When Hf4Al3 (P6/mmm) is calculated with r²SCAN, the plasma energy (a) is 2.7 eV and the plasma energy (c) is 4.7 eV.
When TiTa5Ir2 (#115) is calculated with PBEsol with spin–orbit coupling, the plasma energy (a) is 3.6 eV and the plasma energy (c) is 3.9 eV.
We ran PBEsol with spin–orbit coupling on Zr6RuSb2 (#189) and found that its plasma energy (a) is 2.3 eV and its plasma energy (c) is 4.1 eV.
When TiNb3Ga2C2 (P3m1) is calculated with r²SCAN, the plasma energy (a) is 3.9 eV and the plasma energy (c) is 2.3 eV.
When Li4RhH4 (#87) is calculated with r²SCAN, the plasma energy (a) is 3.5 eV and the plasma energy (c) is 4.9 eV.
When ScCuSi (#62) is calculated with r²SCAN, the plasma energy is 2.1 eV, the root mean square Fermi speed is 0.29 ×10⁶ m/s, the coupling weighted logarithmic mean phonon energy is 22 meV, the coupling weighted root mean square phonon energy is 28 meV, the lambda times mean square phonon energy is 150 meV² and the phonon energy below which half of lambda lies is 25 meV.
We ran PBEsol with spin–orbit coupling on La5AsTe4 (I4/mmm) and found that its plasma energy is 4.1 eV, its root mean square Fermi speed is 0.59 ×10⁶ m/s, its coupling weighted logarithmic mean phonon energy is 10 meV, its coupling weighted root mean square phonon energy is 12 meV, its lambda times mean square phonon energy is 47 meV² and its phonon energy below which half of lambda lies is 11 meV.
We ran PBEsol with spin–orbit coupling on BaPtSn (#198) and found that its plasma energy is 2.1 eV, its root mean square Fermi speed is 0.48 ×10⁶ m/s, its states of both spins at Fermi level is 0.21 per eV per atom, its electron phonon coupling lambda is 0.19, its transport electron phonon coupling is 0.18 and its phonon energy below which half of the transport coupling lies is 7.9 meV.
We ran PBEsol with spin–orbit coupling on TaRu3 (#139) and found that its plasma energy is 5.9 eV, its root mean square Fermi speed is 0.44 ×10⁶ m/s, its states of both spins at Fermi level is 1.00 per eV per atom, its electron phonon coupling lambda is 0.67, its transport electron phonon coupling is 0.67 and its phonon energy below which half of the transport coupling lies is 18 meV.
We ran r²SCAN on NbMo7 (P4/mmm) and found that its plasma energy is 6.7 eV, its root mean square Fermi speed is 0.80 ×10⁶ m/s, its coupling weighted logarithmic mean phonon energy is 23 meV, its coupling weighted root mean square phonon energy is 25 meV, its lambda times mean square phonon energy is 160 meV² and its phonon energy below which half of lambda lies is 25 meV.
We ran r²SCAN on Pd8In2Se (#123) and found that its plasma energy is 3.0 eV, its root mean square Fermi speed is 0.44 ×10⁶ m/s, its coupling weighted logarithmic mean phonon energy is 12 meV, its coupling weighted root mean square phonon energy is 15 meV, its lambda times mean square phonon energy is 43 meV² and its phonon energy below which half of lambda lies is 12 meV.
When La2Ni4GeP3 (#115) is calculated with r²SCAN, the plasma energy is 3.7 eV, the root mean square Fermi speed is 0.39 ×10⁶ m/s, the states of both spins at Fermi level is 0.55 per eV per atom, the electron phonon coupling lambda is 0.61, the transport electron phonon coupling is 0.69 and the phonon energy below which half of the transport coupling lies is 12 meV.
We ran r²SCAN on HfTaN (#129) and found that its plasma energy (a) is 5.1 eV and its plasma energy (c) is 5.1 eV.
We ran PBEsol with spin–orbit coupling on Ca2PtGe3 (#191) and found that its plasma energy is 2.9 eV, its root mean square Fermi speed is 0.55 ×10⁶ m/s, its states of both spins at Fermi level is 0.23 per eV per atom, its electron phonon coupling lambda is 0.30, its transport electron phonon coupling is 0.34 and its phonon energy below which half of the transport coupling lies is 9.7 meV.
We ran PBEsol with spin–orbit coupling on ZrGeSb (#129) and found that its plasma energy is 4.3 eV, its root mean square Fermi speed is 0.65 ×10⁶ m/s, its coupling weighted logarithmic mean phonon energy is 18 meV, its coupling weighted root mean square phonon energy is 20 meV, its lambda times mean square phonon energy is 120 meV² and its phonon energy below which half of lambda lies is 19 meV.
We ran r²SCAN on Er3Ni6Al2 (#229) and found that its plasma energy is 2.3 eV, its root mean square Fermi speed is 0.25 ×10⁶ m/s, its coupling weighted logarithmic mean phonon energy is 18 meV, its coupling weighted root mean square phonon energy is 21 meV, its lambda times mean square phonon energy is 140 meV² and its phonon energy below which half of lambda lies is 18 meV.